crystal & system & functional & remark & NQCC C_Q for ¹⁷O [MHz] & electric-field-gradient (EFG) asymmetry η \\
\hline
low-density amorphous structure of InGaZnO$_{4}$ at 5.53 grams per cubic centimetre & O atom (bonded to 2 In and 1 Zn; 3.71 Å from the defect) at interstitial H (charge -1; as H on metal; nearest metals Zn at 1.8 Å, In at 1.9 Å, Zn at 2.5 Å, Ga at 2.8 Å and In at 3.1 Å) & DFT-r2SCAN & such values missed their lab check; a learned potential made the glass; usually not the lowest form at this charge & 3.87 & 0.48 \\